DFT results

According to LDA, the CrAl (101) surface (space group No. 129) (10.6 Å film) (remark: doubtful: it includes the strain energy of another functional's geometry) has a surface energy γ of 2.72 J/m2.
At the optB88-vdW level, the ordered Cs₀.₂Rb₀.₈I (001) surface (space group No. 71) (13.0 Å film) (remark: doubtful: it includes the strain energy of another functional's geometry) shows a surface energy γ of 0.26 J/m2.